Computed values

| crystal | symmetry | system | functional | result |
|---|---|---|---|---|
| Hf2GeTe2(0001) surface | R-3m | - | r²SCAN+D4 | surface formation energy 0.15 J/m2 |
| Ag2HgSnS4 | I-42m | (101) surface | r2SCAN | surface formation energy 0.32 J/m2 |
| CuNbF8 | C2/m | - | HSE06 | theoretical E_gap 3.85 eV |
| Ba4AgAsSe2 | P4/mmm | (110) surface | r²SCAN+rVV10 | surface formation energy 0.54 J/m2 |
| Ba2(PO4)I | Pbcm | - | r²SCAN+rVV10 | atomic volume 19.7 Å3/atom |
| Cs6OTe | R-3m | - | r²SCAN+rVV10 | energy of exfoliation 14.7 meV/Å² |
| Ti31N38 | P-4m2 | - | r2SCAN | E_form -1.67 eV/atom |
| NaTa7W6Bi2 | P4/mmm | - | r2SCAN | atomic volume 18.8 Å3/atom |